Calculated properties

Compound, Case, Functional, Remark, Result
baddeleyite-type hafnium oxide, "Al(Hf)-Ba(Hf) pair, in its lowest form at each charge", HSE, not checked against measurements, "relaxation volume (charge -3, Fermi level at the valence band top) 15.4 Å³; relaxation volume (charge -3, Fermi level at the conduction band bottom) 15.2 Å³; slope of the formation energy with tensile biaxial strain in the (001) plane (charge -3, Fermi level at the valence band top) -303 meV/%; slope of the formation energy with tensile strain under uniaxial stress along [100] (charge -3, Fermi level at the valence band top) -215 meV/%"
corundum (alumina), "C(Al)-Ge(Al) pair, in its lowest form at each charge", HSE, not checked against measurements, "relaxation volume (charge +1, Fermi level at the valence band top) 0.4 Å³; relaxation volume (charge +1, Fermi level at the conduction band bottom) 8.6 Å³"